Calculated properties

[PBEsol] theta-Al2O3 [C2/m], (001) surface, 21.9 Å film: surface energy = 1.7 J/m² [experiment: Al2O3 (phase not stated): mean surface energy = 0.9 J/m²]
[PBE] CoNiSi4 [R-3m], (11-20) surface, 3.8 Å film (remark: doubtful: it includes the strain energy of another functional's geometry): surface energy = 1.5 J/m²
[PBE+D3] CdZnSeTe [R3m], (11-20) surface plane, thickness t = 6.6 Å (remark: doubtful: it includes the strain energy of another functional's geometry): surface energy = 0.5 J/m²
[PET-OMat-S (machine-learned potential)] orthorhombic nickel germanide [Pnma], (100) surface plane, thickness t = 10.6 Å: surface energy = 1.6 J/m²
[PBEsol] ScVSi2 [Pmn2_1], (100) surface plane, thickness t = 7.2 Å (remark: doubtful: it includes the strain energy of another functional's geometry): surface energy = 1.9 J/m²
[vdW-DF-cx] orthorhombic iron ditelluride, (001) surface plane, thickness t = 3.9 Å (remark: doubtful: it includes the strain energy of another functional's geometry): surface energy = 1.0 J/m²
[PBE] TiVSi4 [P2_1/m], (010) surface plane, thickness t = 3.6 Å: surface energy = 1.6 J/m²
[PBE] Hf4N3 [I4/mmm], (100) surface plane, thickness t = 9.1 Å: surface energy = 1.6 J/m²
[PBEsol] ZrCoBi [F-43m], (110) surface plane, thickness t = 8.8 Å (remark: doubtful: it includes the strain energy of another functional's geometry): surface energy = 1.7 J/m²
[PBE] MgZnO2 [R-3m], (11-20) surface plane, thickness t = 4.5 Å (remark: doubtful: it includes the strain energy of another functional's geometry): surface energy = 1.8 J/m²
[PBE] Co2AlSi2 [P-3m1], (10-10) surface plane, thickness t = 10.2 Å: surface energy = 2.2 J/m²
[PBE] Mg2PtSi [P6_3/mmc], (10-10) surface plane, thickness t = 7.4 Å (remark: doubtful: it includes the strain energy of another functional's geometry): surface energy = 1.4 J/m²
[PBE] Al2Cu [Immm], (110) surface plane, thickness t = 6.8 Å: surface energy = 0.7 J/m²
[CHGNet 0.3.0 (machine-learned potential)] sodium lanthanum oxide [I4_1/amd], (110) surface plane, thickness t = 6.8 Å: surface energy = 0.9 J/m²
[PBEsol] La4N2Se3 [Pnnm], (100) surface plane, thickness t = 7.2 Å (remark: doubtful: it includes the strain energy of another functional's geometry): surface energy = 0.7 J/m²
[SevenNet-l3i5 (machine-learned potential)] EuO [Fm-3m], (110) surface, 8.8 Å film: surface energy = 1.0 J/m²
[PET-OMat-S (machine-learned potential)] rock-salt PbTe [Fm-3m], (110) surface, 9.3 Å film: surface energy = 0.2 J/m²
[PBEsol] Ca3Sr [Pm-3m], (111) surface plane, thickness t = 12.9 Å: surface energy = 0.5 J/m²
[PBE] L12 NbIr3, (111) surface plane, thickness t = 4.5 Å: surface energy = 2.5 J/m²
[LDA] PtNiSi2 [Pmn2_1], (100) surface plane, thickness t = 7.0 Å: surface energy = 2.1 J/m²
[CHGNet 0.3.0 (machine-learned potential)] L10 MnGa, (110) surface plane, thickness t = 3.8 Å: surface energy = 0.8 J/m²
[PBE] zirconium titanate [I-4m2], (100) surface plane, thickness t = 5.9 Å: surface energy = 0.7 J/m²
[PBEsol] Pb5S4Te [I4/m], (110) surface, 20.1 Å film: surface energy = 0.4 J/m²
[r2SCAN] MgCdSe2 [I-42d], (110) surface, 10.6 Å film (remark: doubtful: it includes the strain energy of another functional's geometry): surface energy = 0.5 J/m²